First-principles data

AgAuCl4 (silver gold chloride) (C2/c) by r2SCAN with spin–orbit coupling (remark: The undoped crystal's own electrons and holes change the coefficient by 10 μV/K or more up to 10¹⁸ per cm³ at 600 K and up to 10¹⁹ at 900 K, and the second set's often at heavier doping and lower temperature too. Those values, of which some even have their sign reversed, hang on the gap, and on giving electrons and holes the same relaxation time. r2SCAN usually makes a gap too narrow. HSE06 gives these bands a gap of 1.83 eV) → intrinsic charge-carrier density (ni, 600 K) 1.6e+17 cm⁻³, intrinsic charge-carrier density (ni, 900 K) 4.6e+18 cm⁻³
rock-salt TbAs by r2SCAN with spin–orbit coupling (remark: The undoped crystal's own electrons and holes change the coefficient by 10 μV/K or more up to 10²⁰ per cm³ at 300 K, up to 10²¹ at 600 K and up to 10²¹ at 900 K, and the second set's often at heavier doping and lower temperature too. Those values, of which some even have their sign reversed, hang on the overlap, and on giving electrons and holes the same relaxation time. r2SCAN can close a real gap. In the DFT code and without spin-orbit coupling, HSE06 gives these bands no gap) → intrinsic charge-carrier density (ni, 300 K) 3.2e+20 cm⁻³, intrinsic charge-carrier density (ni, 600 K) 3.3e+20 cm⁻³, intrinsic charge-carrier density (ni, 900 K) 3.6e+20 cm⁻³
Bi2O2Se (C2/c) by HSE06 with spin–orbit coupling → intrinsic charge-carrier density (ni, 900 K) 3e+16 cm⁻³
K3BaCu7S6 (potassium barium copper sulfide) (C2/m) by r2SCAN with spin–orbit coupling (remark: The undoped crystal's own electrons and holes change the coefficient by 10 μV/K or more up to 10¹⁸ per cm³ at 300 K, up to 10¹⁹ at 600 K and up to 10²⁰ at 900 K, and the second set's often at heavier doping and lower temperature too. Those values, of which some even have their sign reversed, hang on the gap, and on giving electrons and holes the same relaxation time. r2SCAN usually makes a gap too narrow. HSE06 gives these bands a gap of 1.12 eV) → intrinsic charge-carrier density (ni, 300 K) 7.4e+16 cm⁻³, intrinsic charge-carrier density (ni, 600 K) 4.6e+18 cm⁻³, intrinsic charge-carrier density (ni, 900 K) 2.3e+19 cm⁻³